monoclinic F5GaSr [C2/c, #15]
functional: DFT (r2SCAN)
atomic volume: 15.6 Å³ per atom

tetragonal CrIr8 [I4/mmm, #139], Zn incorporated on the Ir sublattice (next to 1 Cr and 11 Ir), 1 out of 24
functional: vdW-DF2
remark: doubtful: it includes the strain energy of another functional's geometry
substitution energy E_sub: 0.23 eV